DFT results

DFT-LDA gives Cl5Rb2SbSe in I4mm (+3.38% shear, axes [110] and [001]) an E_strain of 0.413 meV per atom and a τ of 0.364 GPa.